DFT results

1. GaSbSe$_{3}$ in Cc: DFT-PBEsol cell volume per atom 27 A^3/atom
2. Ni$_{7}$Cu$_{2}$ in C2/m: DFT (r2SCAN) near-Fermi-level density of states (DOS, window half-width ≈ 0.2 eV) 1.080 states/eV per atom, spin polarization near E$_{F}$ -71.69 %, largest local spin magnetic moment μ$_{spin}$ 0.712 μ_B